{"compound": "orthorhombic barium metaniobate", "space_group": "Pmma", "system": "biaxial ε∥ = +0.8%, (010) plane", "method": "PET-MAD-S 1.6+D3(BJ) (machine-learned potential)", "E_strained − E_unstrained [meV/atom]": 1.716, "mean in-plane stress (negative in compression) [GPa]": 2.438}